First-principles data

Task: estimate the r2SCAN result for GdNbO4 in #141.
Answer: largest single-site spin moment (m_max) 6.753 μ_B